{"formula": "tetragonal Hg3BeS4 (mercury beryllium sulfide)", "sg": "#121", "xc": "DFT-r2SCAN", "electronic dielectric permittivity εel (r2SCAN meta-GGA)": 7.93}
{"formula": "orthorhombic TaNaO3", "sg": "#62", "xc": "DFT-r2SCAN", "electronic dielectric permittivity εel (r2SCAN meta-GGA)": 4.75}
{"formula": "rhombohedral Mg3In2S6 (magnesium indium sulfide)", "sg": "#146", "xc": "DFT-r2SCAN", "electronic dielectric permittivity εel (r2SCAN meta-GGA)": 4.44}
{"formula": "AlLuO3 perovskite", "xc": "DFT-r2SCAN", "electronic dielectric permittivity εel (r2SCAN meta-GGA)": 3.82}
{"formula": "monoclinic HgAg2GeTe2Se2", "sg": "#5", "xc": "DFT-r2SCAN", "electronic dielectric permittivity εel (r2SCAN meta-GGA)": 12.63}
{"formula": "RuGa2", "sg": "Fddd", "xc": "DFT-r2SCAN", "electronic dielectric permittivity εel (r2SCAN meta-GGA)": 24.65}
{"formula": "rhombohedral As2Te2Se", "sg": "#166", "xc": "DFT-r2SCAN", "electronic dielectric permittivity εel (r2SCAN meta-GGA)": 38.90}
{"formula": "RbSr2Nb3O10", "sg": "P4/mmm", "xc": "DFT-r2SCAN", "electronic dielectric permittivity εel (r2SCAN meta-GGA)": 4.19}
{"formula": "triclinic K2Si4O9", "sg": "#2", "xc": "DFT-r2SCAN", "electronic dielectric permittivity εel (r2SCAN meta-GGA)": 2.20}
{"formula": "monoclinic Ga3AlN4 (gallium aluminum nitride)", "sg": "#6", "xc": "DFT-r2SCAN", "electronic dielectric permittivity εel (r2SCAN meta-GGA)": 5.07}
{"formula": "tetragonal PbMgGa2N4 (lead magnesium gallium nitride)", "sg": "#121", "xc": "DFT-r2SCAN", "electronic dielectric permittivity εel (r2SCAN meta-GGA)": 7.13}
{"formula": "tetragonal MgCdTe2 (magnesium cadmium telluride)", "sg": "#115", "xc": "DFT-r2SCAN", "electronic dielectric permittivity εel (r2SCAN meta-GGA)": 6.05}
{"formula": "Ag2GeS3", "sg": "Cmc21", "xc": "DFT-r2SCAN", "electronic dielectric permittivity εel (r2SCAN meta-GGA)": 7.19}
{"formula": "trigonal AgAuSc2O4 (silver gold scandium oxide)", "sg": "#164", "xc": "DFT-r2SCAN", "electronic dielectric permittivity εel (r2SCAN meta-GGA)": 6.01}
{"formula": "tetragonal NbO5As", "sg": "#85", "xc": "DFT-r2SCAN", "electronic dielectric permittivity εel (r2SCAN meta-GGA)": 4.07}
{"formula": "orthorhombic MgZr2O5 (magnesium zirconium oxide)", "sg": "#63", "xc": "DFT-r2SCAN", "electronic dielectric permittivity εel (r2SCAN meta-GGA)": 3.72}
{"formula": "monoclinic Mg15PbTe8S8", "sg": "#5", "xc": "DFT-r2SCAN", "electronic dielectric permittivity εel (r2SCAN meta-GGA)": 4.84}
{"formula": "tetragonal MgBeSn2P4 (magnesium beryllium tin phosphide)", "sg": "#82", "xc": "DFT-r2SCAN", "electronic dielectric permittivity εel (r2SCAN meta-GGA)": 9.15}
{"formula": "tetragonal Sr3Zr2O7 (strontium zirconium oxide)", "sg": "#139", "xc": "DFT-r2SCAN", "electronic dielectric permittivity εel (r2SCAN meta-GGA)": 3.99}
{"formula": "monoclinic ZnBe2Se3 (zinc beryllium selenide)", "sg": "#9", "xc": "DFT-r2SCAN", "electronic dielectric permittivity εel (r2SCAN meta-GGA)": 5.86}
{"formula": "orthorhombic La2ZrS5 (lanthanum zirconium sulfide)", "sg": "#62", "xc": "DFT-r2SCAN", "electronic dielectric permittivity εel (r2SCAN meta-GGA)": 8.19}
{"formula": "MgGeAs2", "sg": "I-42d", "xc": "DFT-r2SCAN", "electronic dielectric permittivity εel (r2SCAN meta-GGA)": 9.93}
{"formula": "perovskite SnCdO3", "xc": "DFT-r2SCAN", "electronic dielectric permittivity εel (r2SCAN meta-GGA)": 4.59}
{"formula": "tetragonal CsLiCl2 (cesium lithium chloride)", "sg": "#129", "xc": "DFT-r2SCAN", "electronic dielectric permittivity εel (r2SCAN meta-GGA)": 2.54}
{"formula": "orthorhombic RbAuSe (rubidium gold selenide)", "sg": "#63", "xc": "DFT-r2SCAN", "electronic dielectric permittivity εel (r2SCAN meta-GGA)": 4.58}
{"formula": "Ca3TeO6", "sg": "P21/c", "xc": "DFT-r2SCAN", "electronic dielectric permittivity εel (r2SCAN meta-GGA)": 3.44}
{"formula": "orthorhombic Sn2BF7", "sg": "#62", "xc": "DFT-r2SCAN", "electronic dielectric permittivity εel (r2SCAN meta-GGA)": 2.67}
{"formula": "3R-WS2", "sg": "#160", "xc": "DFT-r2SCAN", "electronic dielectric permittivity εel (r2SCAN meta-GGA)": 10.61, "experiment": "electronic permittivity 6.8 (3R, along c, 77 K, derived from reflectance at 0.83 um, liquid-nitrogen temperature)"}
{"formula": "triclinic RbSbSe2", "sg": "#2", "xc": "DFT-r2SCAN", "electronic dielectric permittivity εel (r2SCAN meta-GGA)": 6.09}
{"formula": "orthorhombic BaCdO2 (barium cadmium oxide)", "sg": "#62", "xc": "DFT-r2SCAN", "electronic dielectric permittivity εel (r2SCAN meta-GGA)": 4.65}
{"formula": "Sr3CaTi4O12", "sg": "C2", "xc": "DFT-r2SCAN", "electronic dielectric permittivity εel (r2SCAN meta-GGA)": 5.57}
{"formula": "triclinic CaSn2F6 (calcium tin fluoride)", "sg": "#2", "xc": "DFT-r2SCAN", "electronic dielectric permittivity εel (r2SCAN meta-GGA)": 3.08}